Computed values

1. Ge3Si3N8 in P-6, Sb on the Si site (SbSi), 1 in 6: DFT (PBE) calculated widest gap near the Fermi level 1.369 eV, calculated gap between filled and empty levels 0.000 eV